First-principles data

We ran r²SCAN on Ir2RhAg [Pmm2] and found that its electron-phonon resistivity at 300 K is 15.3 micro-ohm cm. We ran r²SCAN on ScHf2N2 [Immm] (on the lattice of ScTi2N2) and found that its electron-phonon resistivity at 300 K is 35.8 micro-ohm cm. When WMo2C3 [Amm2] is calculated with r²SCAN, the electron-phonon resistivity at 300 K is 10.7 micro-ohm cm. We ran PBEsol on Sc2TiN3 [P-3m1] (in the unit cell of Sc2HfN3) and found that its electron-phonon resistivity at 300 K is 34.5 micro-ohm cm. When HfCu4Au [F-43m] (in the unit cell of HfNi4Au) is calculated with PBEsol, the electron-phonon resistivity at 300 K is 24.5 micro-ohm cm. We ran PBEsol on Hf2ZrN [Cmmm] and found that its electron-phonon resistivity at 300 K is 21.8 micro-ohm cm. We ran r²SCAN on LaNiSi2 [R3m] (on the lattice of SrNiSi2) and found that its electron-phonon resistivity at 300 K is 36.2 micro-ohm cm. When Sc3AlO [Pmmm] is calculated with PBEsol, the electron-phonon resistivity at 300 K is 27.0 micro-ohm cm.